First-principles data

1. Ru(0001) fully covered with fcc-site H, C atom (in C8H21HfO4; bonded to 3 H and C; C-C 1.52 Å; one of 3 alike) of reacted Hf(OEt)4 (turned into C8H21HfO4 (with H from the slab, on Ru)), coverage 0.63 per nm²: RPBE ΔSCF on r²SCAN+rVV10 geometries (remark: not checked against measurements; other products may be lower) core-level C 1s binding-energy shift (relative to C bonded to 3 H and C in gaseous Hf(OEt)4, after adding the adsorbate-free surface's work function) -0.86 eV
2. amine-functionalized monoclinic HfO₂(001) (3.8 bridging NH₂ per nm², 3.8 bridging OH per nm²), band of the antisymmetric C-H stretch of CH3 bonded to Si (6 modes per cell) at the reacting site after the step N-H* + SiMe3(NMe2) → N-SiMe3* + HNMe2, 1.1 nm² cell: DFT (PBEsol) (remark: not checked against measurements; the product may have lower forms) infrared intensity (per cell, field normal to the surface) 18 km/mol
3. rupture of the Si–N linkage upon HF₂⁻ attack on SiF₃–N(SiH₃)₂ (a molecular model of silicon nitride) in aqueous media, no further explicit waters, etchant at 1 mol/L, associative path: DLPNO-CCSD(T)/CBS//B3LYP-D4 plus ωB97M-V/SMD solvation (remark: this method missed its lab check; with so few waters the barrier may be far off; ωB97M-V's Si-N barriers are far below those from measured etch rates) Gibbs energy barrier at 25 °C (largest rise from the reactants or any minimum reached first) 60.1 kJ/mol, log10 of the Eyring rate per bond in s⁻¹ (25 °C, 1 mol/L of etchant) 2.3
4. Ruddlesden-Popper Ca4Ti3O10, (001) film at +2% biaxial strain, space group Pc, the ideal Ruddlesden-Popper cell's axes a ≤ b, single domain at 0 K and fixed strain: DFT (LDA) (remark: the same calculation in r2SCAN+rVV10 missed its lab check; the Ruddlesden-Popper cell can't hold tilts that may lower it; the cell is polar, so this may be a frozen ferroelectric's response; r2SCAN+rVV10 missed a lab check of how strain shifts anatase's soft mode) polarization induced by 1 MV/cm (normal to the film, in the softer sense) 2.47 μC/cm², energy density stored at 1 MV/cm (normal to the film, in the softer sense) 1.24 J/cm³